First-principles data

ordered InP0.6As0.4 (R3m), biaxially strained by -1.2% in the (0001) plane
functional: GFN1-xTB (tight binding)
strain energy: 2.540 meV per atom
avg. in-plane stress (+ = tension): -1.264 GPa

GaAlSb2 (Cm), +2.4% uniaxial strain along [100]
functional: HSE06@PBE
calculated band-gap energy: 1.1 eV

ordered WS1.5Te0.5 (P3m1), [1-100] axis strained uniaxially by -2.4%
functional: PBE+D3(BJ)
unit-cell edge length a: 3.180 Å
unit cell dimension c: 12.57 Å
calculated density: 8.800 g/cm3
mean nearest-neighbour distance: 2.449 Å
min. W–1NN distance: 2.390 Å
maximum first-shell bond length around tungsten: 2.712 Å

TiTaCo6 (P4/mmm)
functional: SevenNet-0 (machine-learned potential)
min. optical phonon freq. at Γ (imag. as negative): 107.3 cm^-1

ordered Al0.75In0.25 (Pm-3m), biaxially strained by +1.5% in the (111) plane
functional: LDA
mean atomic volume: 18 Å^3/atom

ordered BaZr0.5Ti0.5O3 (P4/mmm), [001] axis strained uniaxially by -1%
functional: r2SCAN
remark: doubtful
reciprocal of the direction-averaged inverse hole effective mass: 1.340 m_e

InGa2P2As (P3m1)
functional: PBEsol
reciprocal of the direction-averaged inverse hole effective mass: 0.123 m_e

HfMn6Sn6 (P6/mmm), AFM, alternating (0001) planes
functional: PBE
magnetization M: 0.0 μB per atom